Q: What does PBEsol+U give for an aluminum-on-titanium substitution (Al_Ti) in ordered Zr₀.₅Ti₀.₅O₂ (No. 31) (1 in 4)?
A: The net spin moment of the cell is 1 μB and the largest spin moment on one atom is 0.204 μB.

Q: What does DFT-PBE give for Si₅C₃SnGe (No. 8)?
A: The volume is 15 Å³ per atom.

Q: What does DFT (LDA) give for an arsenic-on-selenium substitution (As_Se) (site 3 of 3) in ordered In₀.₂₅Ga₀.₇₅Se₀.₇₅S₀.₂₅ (No. 156) (1 in 12) (remark: doubtful)?
A: The net spin moment of the cell is 0.000 μB and the largest spin moment on one atom is 0.000 μB.

Task: estimate the DFT-PBEsol result for the (10-10) surface of Nb2AlC MAX phase (P63/mmc) (13.4 Å film).
Answer: mean distance to the nearest neighbour 2.307 Å, distance between the film's outermost nuclei 12.06 Å and shortest distance between two atoms 2.104 Å